Simulation summary

- ZnPbS2 (space group P4mm): rev-vdW-DF2 density 6.192 g/cm³, mean distance to the nearest neighbour 2.551 Å, lattice constant a 4.838 Å, lattice constant c 3.857 Å, mean distance from the Pb site to its 4 nearest neighbours 2.944 Å